clean Cu(111) surface, surface Cu atom (bonded to 9 Cu, and to O of the adsorbate; 0.1 Å above the adsorbate-free surface's top heavy atom) beside intact adsorbed 2,2,6,6-tetramethyl-3,5-heptanedione (enol), at a coverage of 0.67/nm²
functional: RPBE ΔSCF on r²SCAN+rVV10 geometries
remark: its lab check passed, but had no case like this
core-level Cu 2p3/2 binding energy (from the Fermi level, calibrated to one measured line): 932.46 eV
core-level Cu 2p3/2 binding-energy shift (relative to the substrate's own line): -0.35 eV

clean Cu2O(111) slab, surface Cu atom (bonded to H and O; 0.9 Å below the adsorbate-free surface's top heavy atom) beside reacted SiH2(NEt2)2 (split into C8H21N2Si (on Cu and O) and H (on Cu)), at a coverage of 0.81/nm²
functional: r²SCAN ΔSCF on r²SCAN+rVV10 geometries
remark: its lab check passed, but had no case like this; another termination may be more stable; the surface is metastable, as it has a lower form; includes a rearrangement of the slab; its calibration, in a metal, may not carry over; other products may be lower; less sure for a transition metal in a compound
core-level Cu 2p3/2 binding energy (from the vacuum level of the adsorbate-free surface, calibrated to one measured line): 937.87 eV